{"compound": "amorphous InGaZnO4 of low density (5.53 g/cm³)", "system": "O atom (bonded to 1 Ga and 2 Zn at 1.82 to 1.92 Å), defect-free, quenched sample 6", "method": "r2SCAN with semicore states", "remark": "such values missed their lab check; a learned potential made the glass", "¹⁷O quadrupolar coupling constant C_Q [MHz]": -4.43}